crystal	space group	system	method	remark	result
silicon	#227	ordered alloy formed by replacing 1 out of every 16 Si atoms with Se, cell formula Si15Se, SG F-43m, charge 0, tensile axis [111], other σij = 0	r2SCAN	the structure may change to another form before the highest stress	[1-10] lateral strain at a longitudinal tensile strain of 15% -2.5 %; [1-10] lateral strain at a longitudinal tensile strain of 17.5% -2.6 %; [1-10] lateral strain at a longitudinal tensile strain of 18.8% -2.6 %; [1-10] lateral strain at a longitudinal tensile strain of 20% -2.6 %
cubic carbon	#227	compressive loading in the [100] direction, uniaxial stress state	r2SCAN	-	transverse strain perpendicular to the loading direction and to [010] at 0.8% compressive strain 0.1 %; transverse strain perpendicular to the loading direction and to [010] at 2% compressive strain 0.2 %; transverse strain perpendicular to the loading direction and to [010] at 4% compressive strain 0.5 %; transverse strain perpendicular to the loading direction and to [010] at 6% compressive strain 0.8 %; transverse strain perpendicular to the loading direction and to [010] at 8% compressive strain 1.2 %; transverse strain perpendicular to the loading direction and to [010] at 10% compressive strain 1.6 %
monoclinic hafnium oxide	#14	baddeleyite-type, a < b < c setting, β = 100°, fully relaxed uniaxial tension in the [001] direction	r2SCAN	-	[010] lateral strain at a longitudinal tensile strain of 1% -0.4 %; [010] lateral strain at a longitudinal tensile strain of 2.5% -1.0 %; [010] lateral strain at a longitudinal tensile strain of 5% -1.9 %; [010] lateral strain at a longitudinal tensile strain of 6.2% -2.3 %; [010] lateral strain at a longitudinal tensile strain of 7.2% -2.6 %; [010] lateral strain at a longitudinal tensile strain of 7.5% -2.7 %
cubic tantalum	#229	constant hydrostatic P = 4 GPa, tension ∥ [111], other σij relaxed, σ and ε referenced to the state under P alone	r2SCAN	-	ε_trans (⊥ load, ⊥ [1-10]) at ε_axial = +1% -0.3 %; ε_trans (⊥ load, ⊥ [1-10]) at ε_axial = +2.5% -0.8 %; ε_trans (⊥ load, ⊥ [1-10]) at ε_axial = +5% -1.6 %; ε_trans (⊥ load, ⊥ [1-10]) at ε_axial = +7.5% -2.4 %; ε_trans (⊥ load, ⊥ [1-10]) at ε_axial = +8.8% -2.9 %
cubic platinum dialuminide	#225	fluorite structure, uniaxial tension along [110], all other stress components relaxed	r2SCAN	-	ε_trans (⊥ load, ⊥ [001]) at ε_axial = +15% -2.9 %; ε_trans (⊥ load, ⊥ [001]) at ε_axial = +17.5% -3.3 %
cubic boron nitride	#216	tensile loading in the [111] direction, uniaxial stress state	r2SCAN	-	[1-10] lateral strain at a longitudinal tensile strain of 1% -0.1 %; [1-10] lateral strain at a longitudinal tensile strain of 2.5% -0.2 %; [1-10] lateral strain at a longitudinal tensile strain of 5% -0.3 %; [1-10] lateral strain at a longitudinal tensile strain of 7.5% -0.5 %; [1-10] lateral strain at a longitudinal tensile strain of 8.8% -0.6 %; [1-10] lateral strain at a longitudinal tensile strain of 9.5% -0.6 %
Ge	Fd-3m	in tension along [110], other stresses relaxed	r2SCAN	-	[001] lateral strain at a longitudinal tensile strain of 1% -0.3 %; [001] lateral strain at a longitudinal tensile strain of 2.5% -0.9 %; [001] lateral strain at a longitudinal tensile strain of 5% -1.8 %; [001] lateral strain at a longitudinal tensile strain of 7.5% -2.7 %; [001] lateral strain at a longitudinal tensile strain of 10% -3.8 %; [001] lateral strain at a longitudinal tensile strain of 12.5% -4.8 %
trigonal silica	#152	α-quartz phase, under uniaxial compressive stress along [10-10]	r2SCAN	-	transverse strain perpendicular to the loading direction and to [-12-10] at 23% compressive strain 6.1 %; transverse strain perpendicular to the loading direction and to [-12-10] at 24% compressive strain 7.5 %
cubic ruthenium aluminide	#221	compressive loading in the [110] direction, uniaxial stress state	r2SCAN	run without spin, though a magnetic state lies lower at the highest stress; past the first instability in r2SCAN	ε_trans along [001] at ε_axial = −12% 7.1 %; ε_trans along [001] at ε_axial = −14% 9.1 %; ε_trans along [001] at ε_axial = −15% 10.2 %; ε_trans along [001] at ε_axial = −16% 11.4 %
cubic titanium nitride	#225	tensile loading in the [211] direction, uniaxial stress state	r2SCAN	-	ε_trans (⊥ load, ⊥ [01-1]) at ε_axial = +15% -3.2 %; ε_trans (⊥ load, ⊥ [01-1]) at ε_axial = +17.5% -3.4 %; ε_trans (⊥ load, ⊥ [01-1]) at ε_axial = +20% -3.7 %
aluminum nitride	#186	ordered alloy formed by replacing 1 out of every 8 Al atoms with Ca, wurtzite structure, neutral Al7CaN8 cell of symmetry Cm, in tension along [0001], other stresses relaxed	r2SCAN	the cell distorts with no load, and only one orientation of that was followed	ε_trans (⊥ load, ⊥ [-12-10]) at ε_axial = +12.2% -1.8 %; ε_trans (⊥ load, ⊥ [-12-10]) at ε_axial = +12.5% -1.8 %; ε_trans (⊥ load, ⊥ [-12-10]) at ε_axial = +12.8% -1.8 %
Si3N4	P63/m	β-Si3N4-type structure, in compression along [10-10], other stresses relaxed	r2SCAN	-	transverse strain perpendicular to the loading direction and to [0001] at 12% compressive strain 4.7 %; transverse strain perpendicular to the loading direction and to [0001] at 13% compressive strain 4.8 %; transverse strain perpendicular to the loading direction and to [0001] at 14% compressive strain 5.0 %
hexagonal molybdenum disulfide	#194	2H structure, tensile strain applied along [2-1-10], other strain components free to relax	r²SCAN+rVV10	the structure may change to another form before the highest stress	[0001] lateral strain at a longitudinal tensile strain of 20% -5.4 %; [0001] lateral strain at a longitudinal tensile strain of 22.5% -5.9 %; [0001] lateral strain at a longitudinal tensile strain of 25% -6.1 %
cubic cobalt disilicide	#225	CaF2 structure, [111] tensile test at a constant negative hydrostatic pressure of magnitude 2 GPa, other stresses relaxed, stress and strain zeroed at that pressure	r2SCAN	the structure may change to another form before the highest stress; past the first instability in r2SCAN	ε_trans (⊥ load, ⊥ [1-10]) at ε_axial = +25% -5.2 %; ε_trans (⊥ load, ⊥ [1-10]) at ε_axial = +27.5% -5.6 %; ε_trans (⊥ load, ⊥ [1-10]) at ε_axial = +30% -6.0 %; ε_trans (⊥ load, ⊥ [1-10]) at ε_axial = +32.5% -6.4 %; ε_trans (⊥ load, ⊥ [1-10]) at ε_axial = +35% -6.9 %; ε_trans (⊥ load, ⊥ [1-10]) at ε_axial = +37.5% -7.6 %
cubic aluminum arsenide	#216	tensile loading in the [100] direction, uniaxial stress state	r2SCAN	-	ε_trans (⊥ load, ⊥ [010]) at ε_axial = +1% -0.3 %; ε_trans (⊥ load, ⊥ [010]) at ε_axial = +2.5% -0.8 %; ε_trans (⊥ load, ⊥ [010]) at ε_axial = +5% -1.5 %; ε_trans (⊥ load, ⊥ [010]) at ε_axial = +7.5% -2.1 %; ε_trans (⊥ load, ⊥ [010]) at ε_axial = +10% -2.7 %; ε_trans (⊥ load, ⊥ [010]) at ε_axial = +12.5% -3.2 %
cubic tungsten	#229	constant hydrostatic P = 8 GPa, tension ∥ [100], other σij relaxed, σ and ε referenced to the state under P alone	r2SCAN	-	ε_trans (⊥ load, ⊥ [010]) at ε_axial = +15% -4.5 %; ε_trans (⊥ load, ⊥ [010]) at ε_axial = +17.5% -5.4 %
rhombohedral lithium tantalate	#161	LiNbO3 prototype, [2-1-10] compression, all other stresses zero	r2SCAN	-	ε_trans along [01-10] at ε_axial = −0.8% 0.1 %; ε_trans along [01-10] at ε_axial = −2% 0.3 %; ε_trans along [01-10] at ε_axial = −4% 0.8 %; ε_trans along [01-10] at ε_axial = −6% 1.3 %; ε_trans along [01-10] at ε_axial = −8% 1.9 %; ε_trans along [01-10] at ε_axial = −10% 2.7 %
LiNbO3	R3c	LiNbO3-type structure, in compression along [10-10], other stresses relaxed	r2SCAN	-	transverse strain perpendicular to the loading direction and to [-12-10] at 12% compressive strain 3.8 %; transverse strain perpendicular to the loading direction and to [-12-10] at 14% compressive strain 4.6 %; transverse strain perpendicular to the loading direction and to [-12-10] at 16% compressive strain 5.4 %
SiC	P63mc	4H polytype, in compression along [0001], other stresses relaxed	r2SCAN	past the first instability in r2SCAN	ε_trans along [2-1-10] at ε_axial = −24% 6.1 %; ε_trans along [2-1-10] at ε_axial = −26% 7.3 %; ε_trans along [2-1-10] at ε_axial = −28% 8.8 %; ε_trans along [2-1-10] at ε_axial = −30% 10.6 %
cubic nickel monoaluminide	#221	uniaxial tension along [111] superimposed on a constant hydrostatic tensile stress of 2 GPa, other stress components relaxed, stress and strain relative to the hydrostatic state	r2SCAN	past the first instability in r2SCAN	[1-10] lateral strain at a longitudinal tensile strain of 27.5% -5.1 %; [1-10] lateral strain at a longitudinal tensile strain of 30% -5.6 %
GaN	P63mc	wurtzite structure, in tension along [2-1-10], other stresses relaxed	r2SCAN	-	[0001] lateral strain at a longitudinal tensile strain of 27.5% -5.2 %
cubic boron arsenide	#216	tensile loading in the [100] direction, uniaxial stress state	r2SCAN	-	ε_trans (⊥ load, ⊥ [010]) at ε_axial = +15% -1.4 %; ε_trans (⊥ load, ⊥ [010]) at ε_axial = +17.5% -1.4 %; ε_trans (⊥ load, ⊥ [010]) at ε_axial = +20% -1.3 %; ε_trans (⊥ load, ⊥ [010]) at ε_axial = +22.5% -1.2 %; ε_trans (⊥ load, ⊥ [010]) at ε_axial = +25% -1.1 %; ε_trans (⊥ load, ⊥ [010]) at ε_axial = +27.5% -1.0 %
Al	Fm-3m	in compression along [100], other stresses relaxed	r2SCAN	-	transverse strain perpendicular to the loading direction and to [010] at 11.2% compressive strain 5.0 %; transverse strain perpendicular to the loading direction and to [010] at 12% compressive strain 5.6 %; transverse strain perpendicular to the loading direction and to [010] at 12.5% compressive strain 5.9 %; transverse strain perpendicular to the loading direction and to [010] at 13% compressive strain 6.4 %; transverse strain perpendicular to the loading direction and to [010] at 14% compressive strain 7.2 %
TiSi2	Fddd	C54 structure, axes b < a < c, in tension along [011], other stresses relaxed	r2SCAN	-	ε_trans (⊥ load, ⊥ [100]) at ε_axial = +1% -0.3 %; ε_trans (⊥ load, ⊥ [100]) at ε_axial = +2.5% -0.7 %; ε_trans (⊥ load, ⊥ [100]) at ε_axial = +5% -1.5 %; ε_trans (⊥ load, ⊥ [100]) at ε_axial = +7.5% -2.1 %; ε_trans (⊥ load, ⊥ [100]) at ε_axial = +10% -2.6 %